According to PET-MAD-S 1.6 (machine-learned potential), monoclinic In₂Se₂TeS in No. 12 (2 + 2 superlattice) has a GH of 16.40 GPa, an E_Hill of 41.97 GPa, a Poisson's ratio νH in the Hill approximation of 0.280, a longitudinal wave velocity of the polycrystalline aggregate of 3.084 km/s, a polycrystalline transverse sound velocity of 1.705 km/s and a Debye characteristic temperature from elastic data of 188.9 K.
According to PET-MAD-S 1.6 (machine-learned potential), orthorhombic Mg₃ZnS₂Te₂ in No. 25 has a GH of 19.95 GPa, an E_Hill of 52.49 GPa, a largest normal-mode wavenumber at the simulation cell's Brillouin-zone center of 333.0 cm-1, a Poisson's ratio νH in the Hill approximation of 0.315, a longitudinal wave velocity of the polycrystalline aggregate of 4.563 km/s and a polycrystalline transverse sound velocity of 2.370 km/s.